DFT results

Crystal & Symmetry & System & Method & Result & observed \\
\hline
ScTl2LiCl6 & R-3 & - & r²SCAN & E_form -1.91 eV per atom & - \\
C4H3ON & P-1 & - & the Bethe-Salpeter equation (on r2SCAN's bands) & S1 exciton binding energy (BSE) 1.097 eV; first bright exciton energy above S1 142 meV; energy of the first non-dark singlet exciton relative to the lowest singlet 0.000 meV; total oscillator strength per unit volume of the lowest-energy bright exciton 5.33 per nm³; oscillator strength of the first bright exciton along its strongest polarization direction 16.0 per nm³; energy of the lowest singlet exciton relative to the lowest triplet 458.7 meV & - \\
Pt2BeZn & P4/mmm & - & r²SCAN & ρ(300 K) for 8 nm × 8 nm wire from r2SCAN 12.6 μΩ·cm & - \\
Mo2NaS4 & Pnnm & - & r²SCAN & volume per atom 19.3 A^3/atom & - \\
GaZnNaN2 & P3m1 & - & r²SCAN & magnetic moment 0.00 μB/atom & - \\
CdCaF4 & R-3m & temperature: 300 & r²SCAN & r2SCAN-BTE phonon thermal conductivity at 300 K, maximised over all directions 4.04 W/(m K); minimum over directions of the r2SCAN lattice thermal conductivity (LTC) at 300 K 3.49 W/(m K); κL,max/κL,min (r2SCAN, 300 K) 1.2; directionally averaged lattice thermal conductivity κl at 300 K for a monoisotopic composition (Peierls–Boltzmann equation, r2SCAN) 3.87 W/(m K); mean phonon Γ/ω at 300 K (r2SCAN BTE) 5.0 %; Λ at κ_cum/κL = 0.5 (r2SCAN phonon BTE, 300 K) 4.8 nm & - \\
PtPdSeBr2 & Cm & - & r2SCAN+rVV10 & E_form -0.36 eV per atom & - \\
AlNiSi & F-43m & - & r²SCAN & magnetic moment 0.00 μB/atom & - \\
TiURb2O6 & P4mm & - & r2SCAN, of the electrons alone, at long wavelengths & refractive index (RI) 2.213; optical anisotropy Δn 0.078 & - \\
MoO3 & Cc & - & r2SCAN+rVV10 & density 3.53 g/cm3; E_compound − E_competing phases 43 meV atom⁻¹; cohesive energy 5.69 eV per atom & MoO3 (Pnma): density 4.69 g/cm³ (298 K); MoO3 (rhombic, Pnma): cohesive energy 5.5367 eV per atom (0 K) \\
SbAsTe3 & P-3m1 & - & r2SCAN, averaged at 300 K & avg. mh* 0.36 m₀ & - \\
BaIrSi & P213 & - & r²SCAN & solar absorptance of a flat surface 54 %; plasmonic figure of merit −ε′/ε″ at 633 nm 0.00; reflectivity at 633 nm 45 %; luminous transmittance in daylight (10 nm film) 25 %; ΔR between polarizations at 633 nm 0 points; second-largest principal plasma energy ħω_p as a fraction of the largest 1 & - \\
L21 SnPt2Sc & - & - & PBEsol & density 13.21 g/cm3; total DOS at the Fermi energy 0.50 per eV per atom & - \\
LiNaN2O6 & P21/c & element: Li & a learned potential, harmonic, on a structure that the potential relaxed and DFT didn't & lowest zone-center optical phonon frequency (MLIP, imaginary shown as negative) 85 cm^-1; MLIP highest zone-center phonon frequency without the non-analytical correction 1508 cm^-1; phonon ω_min over cell-doubling q (ML potential, < 0 if imaginary) 65 cm^-1; largest imaginary phonon frequency from a machine-learning potential (given as negative, 0 if none) 0 cm^-1; phonon ω_max (MLIP) 1541 cm^-1; MLIP-predicted mean phonon wavenumber 535 cm^-1 & - \\
Mg3As2 & Pbcn & - & r²SCAN & dn_avg/dP -7.80 10⁻³ per GPa; maximum stress-optic coefficient 17.51 per TPa; maximum M2 (longitudinal acoustic mode) 6.61 10⁻¹⁵ s³/kg; largest Brillouin scattering figure of merit n⁷p²/ρv 232 10⁻⁹ m² s/kg & - \\
Li3AlCl6 & R3 & - & LDA & reflectivity at 58.4 nm (TDDFT) 5.0 %; reflectivity at 30.4 nm (TDDFT) 0.17 %; 1/α at 58.4 nm (TDDFT) 15.8 nm; 1/α at 30.4 nm (TDDFT) 561.5 nm; ratio of the absorption depth at 30.4 nm to that at 58.4 nm 35.4 & - \\